Within DFT (r2SCAN), Sc5Ir (space group C2/m) is found to have a formation energy of -0.38 eV per atom.
tetragonal La2MnZn3Ge4 (space group P-4m2) was studied in DFT (r2SCAN), where its formation energy equals -0.53 eV per atom.
Within DFT (r2SCAN), SrLaCo2Si2 (space group P4mm) is found to have a formation energy of -0.51 eV per atom.
Mo2Al (space group P-3m1) was studied in DFT (r2SCAN), where its formation energy equals -0.19 eV per atom.